Calculated properties

clean GaN(0001)-2×2 with Ga adatoms, reaction NH3(g) → NH2* + H* (dissociative adsorption; NH2 goes to the Ga rest atom and H to the Ga adatom) at an adatom and the nearest rest atom (bare Ga and bare Ga), 1.05 nm² cell
functional: rev-vdW-DF2//r2SCAN+rVV10
remark: not checked against measurements
reactant adsorption energy (negative if bound): -1.60 eV
reaction energy with the separated reactants as the zero of energy, to the product: -1.13 eV

Si-terminated TiSi(210) (unit cell with b < c < a) with an adsorbed layer of N(CH3)2, surface cell area 0.97 nm²
functional: RPBE//rev-vdW-DF2
remark: not checked against measurements; the surface itself rearranges; a forced packing, past saturation
average formation energy per adsorbate at a coverage of 7.2 nm⁻², relative to gas-phase CH4, NH3 and H2: 3.89 eV

O vacancy with added N near the amorphous SiO2/amorphous InGaZnO4 interface (model 2), 1.8 angstroms inside the SiO2 (amorphous) from interface 2
functional: HSE06 hybrid DFT
remark: one site in one model; this method missed its lab check
one third of the trace of the 14N hyperfine tensor A, atom with the most spin, charge state 0: 22.9 MHz

hydroxylated (-111) surface of monoclinic ZrO2, with 4.5 bridging OH groups per nm², reaction O-H* + HfCp(NMe2)3 → O-Hf(NMe2)3* + CpH (HfCp(NMe2)3 = (cyclopentadienyl)tris(dimethylamido)hafnium), at a gas pressure of 10 Pa, in a 1.33 nm² simulation cell
functional: transition-state theory on HSE06-D3(BJ)//r2SCAN+rVV10
remark: r2SCAN+rVV10 missed its lab check on sticking probabilities; a lower, reacted state exists; includes a rearrangement of the surface; other bonds change too; with estimated vibrations
log10 k_fwd (k_fwd in s⁻¹, adsorbed reactant) at 250 °C: 7.8

reaction Ru(PhEt)(chd)* + O* → Ru(cyclo[C(CHCH3)CHCHCHCHCH])(chd)* + OH* on Ru(0001), PhEt: ethylbenzene, chd: 1,3-cyclohexadiene
functional: harmonic transition-state theory on optB88-vdW//rev-vdW-DF2
remark: the same calculation in rev-vdW-DF2 missed its lab check on barriers
log10 of the forward rate constant in site⁻¹ s⁻¹ at 200 °C and unit coverages: -0.9
log10 of the forward rate constant in site⁻¹ s⁻¹ at 300 °C and unit coverages: 1.6
log10 of the forward rate constant in site⁻¹ s⁻¹ at 400 °C and unit coverages: 3.3
lg(k_rev/s⁻¹) at 300 °C, site-normalised, unit coverages: -14.6

AsCl⁻ formation by electron attachment to gas-phase AsFCl with loss of a neutral fluorine atom
functional: ωB97M-V//ωB97X-D3(BJ)
remark: not checked against measurements
0 K thermochemical threshold energy: 3.07 eV

InGaZnO4 in the amorphous state, Ga atom (bonded to 4 O at 1.82 to 1.87 Å) (the lower in coupling of 2 such), pristine, quenched model 7
functional: HSE06 on r2SCAN geometries
remark: such values missed their lab check; a learned potential made the glass
nuclear quadrupole coupling constant C_Q of ⁷¹Ga: 7.5 MHz

HF adsorbed on hydroxylated α-Al2O3(0001) with 15.3 × 10¹⁴ bridging OH per cm², molecular adsorbate, areal density 0.73 nm⁻²
functional: RPA@PBEsol//r2SCAN+rVV10
remark: not checked against measurements
Ead (negative values indicate attraction to the surface): -0.72 eV

MoI3 in P63/mcm
functional: RPBE//rev-vdW-DF2
remark: has imaginary modes; open d shells are described poorly without a U; only collinear orders in a small cell were searched
M_tot per f.u.: 0.00 μB
largest atom-resolved magnetic moment: 2.08 μB

an isolated pair of neutral Tc and In atoms, lowest electronic state found, head-on collision, by centre-of-mass energy
functional: scalar-relativistic r2SCAN
remark: not checked against measurements
minimum internuclear distance at a collision energy of 300 eV: 0.939 Å
minimum internuclear distance at a collision energy of 1000 eV: 0.701 Å
minimum internuclear distance at a collision energy of 3000 eV: 0.502 Å

an isolated pair of neutral Sc and Ag atoms, lowest electronic state found, spin-unrestricted
functional: scalar-relativistic r2SCAN
⟨S**2⟩ at r = 0.6 Å: 2.27
⟨S**2⟩ at r = 0.7 Å: 2.02
⟨S**2⟩ at r = 0.8 Å: 2.02
⟨S**2⟩ at r = 0.9 Å: 2.03
⟨S**2⟩ at r = 1 Å: 2.03
⟨S**2⟩ at r = 1.1 Å: 2.03

freestanding AlN thin film with (0001) orientation and 2 cation layers derived from the wurtzite structure (P63mc), 2×2 cell, with 3 × (OH⁻ added on the positive face and H⁺ added on the negative face) per 33 Å² cell, faces named by its polarization as cut
functional: r2SCAN+rVV10
remark: not checked against measurements; the film left that phase as it relaxed, and what it became depends on the search; the phase may yet survive in DFT
effective coordination number in cation layer 1, counted from the positively polarized surface: 4.4
effective coordination number in cation layer 2, counted from the positively polarized surface: 3.9

α-cristobalite-type SiO2(101) with 4.9 CH3/nm² attached to surface silicon atoms, O atom (in C5H8O2; bonded to H and C; donating an H bond to O) of reacted acetylacetone (enol) (turned into C6H11O2 (with CH3 from the slab, on Si)), θ = 0.61 nm⁻²
functional: r2SCAN ΔSCF on r2SCAN+rVV10 geometries
remark: not checked against measurements; other products may be lower
core-level O 1s binding-energy shift (relative to O bonded to H and C in gaseous Hacac): -0.93 eV
initial-state part of the O 1s shift (relative to O bonded to H and C in gaseous Hacac): -0.35 eV
final-state (screening) part of the O 1s shift (relative to O bonded to H and C in gaseous Hacac): -0.58 eV

TiN in Fm-3m, Nb replacing Ti at the metal-centered coherent twin boundary (cations on the twin plane), (111),
functional: RPBE on r2SCAN geometries
remark: not checked against measurements
segregation energy at the site closest to the fault plane (negative = bound): -0.480 eV

non-polar orthorhombic HfO2 (space group Pbcn) doped with 6.25 cat.% Ce, Hf30Ce2O64 SQS supercell, one configuration, matched to the polar phase's (111) plane at +2% biaxial strain, own lowest-energy orientation
functional: r2SCAN+rVV10
cell volume divided by the number of cation sites: 36.22 Å^3
(σxx + σyy)/2 with z along the plane normal, tensile positive: 2.5 GPa

isolated SnO2(100) slab of 6 cation planes built from the α-PbO2-like Pbcn phase, Miller indices referred to a 4.7 × 5.7 × 5.2 Å cell, clean surface
functional: r2SCAN+rVV10
remark: not checked against measurements
average bond length in cation layer 1 from the surface (averaged over both surfaces): 2.022 Å
average bond length in cation layer 2 from the surface (averaged over both surfaces): 2.060 Å
average bond length in cation layer 3 from the surface (averaged over both surfaces): 2.063 Å

polar orthorhombic (Pca21) Hf0.5Zr0.5O2 with Y on 6.25% of the cation sites, Ge on 3.12% of the cation sites and compensating vacancies on 1.56% of the O sites, stress-free, one quasi-random Zr15Hf14Y2GeO63 cell
functional: r2SCAN meta-GGA
remark: not checked against measurements
average ion-clamped dielectric constant ε∞: 4.77

HfF4(100) carrying one additional HfF4 formula unit, reaction Hf* + 4 F* + 3 SiCl4(g) → HfFCl3(g) + 3 SiFCl3(g) at the added Hf atom (originally bonded to 6 F), 1.52 nm² surface cell
functional: r2SCAN+rVV10
remark: this method missed its lab check on which materials etch
overall energy of reaction per atom etched: 1.05 eV

SiC in P63mc, As on C's site at the double Shockley stacking fault (6,2) on (0001), 4H polytype, Zhdanov numbers counted towards the Si face, charge +1
functional: HSE06 on r2SCAN geometries (VASP)
remark: not checked against measurements; uncertain by about 0.01 eV from the potential step across the fault
energy change on moving the guest from a bulk cubic site on its lower-energy side of the polar fault to the site nearest the fault plane (negative if bound): 0.181 eV
energy change on moving the guest from a bulk cubic site on its lower-energy side of the polar fault to the lowest-energy site near the fault (negative if bound): 0.004 eV

polar orthorhombic HfO2 (space group Pca2₁), (001)-oriented layer strained biaxially by -2%, whole-crystal polarization flip in which oxygen goes through the planes of metal atoms, by way of Pbcm
functional: r2SCAN meta-GGA
remark: the same calculation in r2SCAN+rVV10 missed its lab check; real films switch at far lower fields
intrinsic coercive field from the maximum slope of the switching path, forward: 18.5 MV/cm
Ec,int from the path's maximum slope, backward direction: 18.6 MV/cm

surface reaction IrI2_ads → IrI_ads + I_ads on single-crystal Ir(111)
functional: rev-vdW-DF2
dTS(Ir-I), breaking bond: 3.05 Å
imaginary frequency of the transition state (magnitude, rigid slab): 33 1/cm
transition-state net Bader charge of the adsorbate: -0.07 e
ZPVE correction to the forward barrier height: -0.01 eV

gaseous B(NHtBu)3
functional: PBE0-D3(BJ)
central-atom-to-ligand B-N distance: 1.433 Å
IAO partial charge of the central B atom: 0.37 e
net atomic charge of the central boron atom by Bader partitioning: 2.26 e

an extra Al atom in amorphous MoN, relaxed from the largest voids, mean over sites
functional: r2SCAN meta-GGA
remark: this method missed its lab check; a learned potential made the glass; other atoms move most in some hops; single hops understate the barrier to diffusion
lowest barrier for a single hop: 1.59 eV
dissolution energy at the saddle point of the lowest-barrier hop, relative to bulk Al: 0.42 eV

gas-phase dissociative electron attachment e⁻ + InCl3(NCMe) → InCl3⁻ + MeCN, NCMe: acetonitrile
functional: ωB97M-V//ωB97X-D3(BJ)
remark: not checked against measurements
0 K thermochemical threshold energy: -1.49 eV